Simulation summary

We ran DFT-PBEsol on a single ruthenium adatom on copper (110) subjected to 1.5% in-plane biaxial compression (remark: not checked against measurements) and found that its barrier for exchange with a surface atom is 0.277 eV.